Simulation summary

Q: What does transition-state theory on HSE06-D3(BJ)//r2SCAN+rVV10 give for MoF6 adsorbed on a full inhibitor layer of trimethoxy(propyl)silane (bound by Si(nPr)(OMe)3 + H* → SiC5H13O2* + CH4O; 2.8 per nm²) on amorphous SiO2 with 4.1 OH per nm² (1.45 nm² cell, gas at 10 Pa) (remark: not checked against measurements; one patch of a glass that a learned potential made; the slab has a lower form; with estimated vibrations)?
A: The log10 θ_mol,eq (fractional, non-reactive) at 400 °C is -10.2.

Q: What does DFT (r2SCAN) give for a Zn atom (bonded to 5 O; 2.82 Å from the defect) at an O vacancy (charge 0; the missing O was bonded to 3 In and 1 Zn; nearest metals Zn at 1.8 Å, In at 2.0 Å, In at 2.5 Å, In at 2.7 Å and Zn at 2.8 Å) in amorphous In-Zn-O with In:Zn = 1:1 (remark: not checked against measurements; a learned potential made the glass; with the core hole its sign may differ)?
A: The initial-state ΔBE(Zn 1s) vs. the Zn mean in the defect-free film is -0.36 eV and the initial-state Zn 1s core-level binding energy shift relative to the same atom in the defect-free structure is 0.02 eV.

Q: What does transition-state theory on optB88-vdW//r2SCAN+rVV10 give for the reaction HfCp2Cl2 → Hf(C5H5)Cl2* + C5H5* (HfCp2Cl2 = dichlorobis(cyclopentadienyl)hafnium) on bare TiN(100) (1.16 nm² cell, gas at 10 Pa) (remark: r2SCAN+rVV10 missed its lab check on sticking probabilities; the path was followed in a higher electronic state)?
A: The log10 of the net rate per site in s⁻¹ at 150 °C, ignoring competing reactions is 0.2, the log10 of the net rate per site in s⁻¹ at 250 °C, ignoring competing reactions is 0.6, the log10 of the net rate per site in s⁻¹ at 350 °C, ignoring competing reactions is 0.3 and the log10 of the net rate per site in s⁻¹ at 450 °C, ignoring competing reactions is 0.2.

Task: estimate the RPBE result for Fe/Fe(100), single adatom (remark: the same calculation in r2SCAN+rVV10 missed its lab check on barriers; the search for paths was incomplete; a saddle lies slightly off the traced path).
Answer: adatom–surface atom exchange barrier, Eex 1.250 eV